When a (100) slab of CaSrSi (Pnma) is calculated with r2SCAN, the ionization energy is 2.23 eV.
We ran r2SCAN on a (001) slab of Dy2SrO4 (Pnma) (remark: 4f levels left out) and found that its ionization energy is 5.36 eV.
When a (011) slab of tialite (TiAl2O5) is calculated with r2SCAN, the ionization energy is 7.19 eV.
We ran r2SCAN on a (110) slab of CrBa3O6 (Cmc21) (non-spin-polarized) and found that its ionization energy is 3.84 eV.
We ran r2SCAN+rVV10 on the (001) surface of Zn5In2Te8 (P2) and found that its ionization energy is 5.16 eV.
We ran r2SCAN on the (111) surface of Ca2HfO4 (Pbam) and found that its ionization energy is 4.93 eV.
When a (111) slab of CaH2 (Fm-3m) is calculated with r2SCAN, the ionization energy is 4.09 eV.
We ran r2SCAN on a (111) slab of Cs2P3 (Fmmm) and found that its ionization energy is 2.53 eV.
We ran r2SCAN on a (0001) slab of Ca2NI (P63/mmc) and found that its ionization energy is 5.68 eV.
When a (011) slab of RuLa2NaO6 (P21/c) is calculated with r2SCAN, the ionization energy is 3.57 eV.
We ran r2SCAN on a (10-10) slab of wurtzite MgSe and found that its ionization energy is 6.42 eV.
We ran r2SCAN on a (11-1) slab of PbRb2S2 (P21/c) and found that its ionization energy is 3.44 eV.
When a (010) slab of BiNaO2 (C2/c) is calculated with r2SCAN, the ionization energy is 4.42 eV.
We ran r2SCAN on a (121) slab of K5Te3 (I4/m) and found that its ionization energy is 3.16 eV.
We ran r2SCAN on a (110) slab of Mg3BN3 (P4/mmm) and found that its ionization energy is 3.78 eV.
When a (110) slab of TlSe-type In0.5Ga0.5Se is calculated with r2SCAN, the ionization energy is 4.79 eV.
We ran r2SCAN+rVV10 on a (11-20) slab of ordered CdTe0.8S0.2 (R3m) and found that its ionization energy is 5.61 eV.
When the (111) surface of NiMnSc2O6 (P21/c) is calculated with r2SCAN+U, the ionization energy is 6.34 eV.
We ran r2SCAN+rVV10 on the (010) surface of KNaS2O7 (P-1) and found that its ionization energy is 7.53 eV.
When a (110) slab of Bi3Se2S2 (C2/m) is calculated with r2SCAN+rVV10, the ionization energy is 4.77 eV.
We ran r2SCAN+rVV10 on a (010) slab of AlAsSe3 (Cmc21) and found that its ionization energy is 5.49 eV.
We ran r2SCAN on a (111) slab of full-Heusler BiTlLi2 and found that its ionization energy is 3.65 eV.
We ran r2SCAN+rVV10 on the (100) surface of orthorhombic MgGeN2 (Pna21) and found that its ionization energy is 5.01 eV.
We ran r2SCAN on a (100) slab of MgLi2GeTe4 (I-4) and found that its ionization energy is 5.53 eV.